| Compound | Case | Functional | Remark | log10 permeability coefficient (mol m⁻¹ s⁻¹ Pa⁻¹) for that cell at 25 °C, dilute gas | log10 permeability coefficient (mol m⁻¹ s⁻¹ Pa⁻¹) for that cell at 200 °C, dilute gas | log10 permeability coefficient (mol m⁻¹ s⁻¹ Pa⁻¹) for that cell at 400 °C, dilute gas | log10 permeability coefficient (mol m⁻¹ s⁻¹ Pa⁻¹) for that cell at 900 °C, dilute gas |
|---|---|---|---|---|---|---|---|
| amorphous Y2Si2O7 network | one Ar atom, at one cell's bottleneck, in a ring of 4 Y, 2 Si and 6 O atoms, centred 1.83 Å from the nearest atom of the undisturbed glass, closest contact Ar to O 2.56 Å | transition-state theory on r2SCAN+rVV10 | not checked against measurements; a learned potential made the glass; bonds of the glass change; one of the path's saddles is unconfirmed, so the barrier may be too low; uncertain by an order of magnitude or more; a real film may be far more permeable | -78.0 | -54.4 | -42.5 | -30.4 |